DFT results

| Compound | Symmetry | Case | Functional | Bulk modulus [GPa] |
|---|---|---|---|---|
| In2BiSe | P4/mmm | - | PET-OMat-S (machine-learned potential) | 44 |
| Ru$_{2}$NiPtSi$_{2}$ | P4/mmm, tetragonal | - | optB86b-vdW | 230 |
| Rb$_{3}$ClBr$_{2}$ | P$\bar{3}$m1, trigonal | - | PBEsol | 15 |
| BaPbHf2O6 | Pmm2 | - | MACE-MPA-0 (machine-learned potential) | 153 |
| GaBPAs | R3m, rhombohedral | - | PET-MAD-S 1.6 (machine-learned potential) | 104 |
| SrPd$_{2}$GeP | I4mm, tetragonal | - | SevenNet-l3i5 (machine-learned potential) | 82 |
| SrCaSn$_{2}$O$_{6}$ | P4/mmm, tetragonal | - | MACE-MPA-0 (machine-learned potential) | 146 |
| Lu$_{2}$BiO$_{2}$ | I4/mmm, tetragonal | - | PBEsol | 79 |
| B$_{6}$NP$_{4}$As | P3m1, trigonal | - | PET-MAD-S 1.6 (machine-learned potential) | 172 |
| Ta$_{3}$Pb | I$\bar{4}$2m, tetragonal | - | PBEsol | 153 |
| Ga3AlNP3 | Amm2 | - | SevenNet-0 (machine-learned potential) | 78 |
| CuAg2Sn4 | C2/m | - | PBEsol | 76 |
| Sn$_{3}$ZrO | Pm$\bar{3}$m, cubic | - | vdW-DF2 | 56 |
| Ba$_{2}$Pt$_{2}$Pd$_{2}$As$_{3}$ | I$\bar{4}$m2, tetragonal | at the lattice parameters of Ba$_{2}$Pt$_{2}$Pd$_{2}$P$_{3}$ | PET-MAD-S 1.6 (machine-learned potential) | 136 |
| Sc3Pd2Ga4 | P-6 | - | r2SCAN | 109 |
| Ga$_{6}$BAs$_{7}$ | R3m, rhombohedral | - | MACE-MPA-0 (machine-learned potential) | 70 |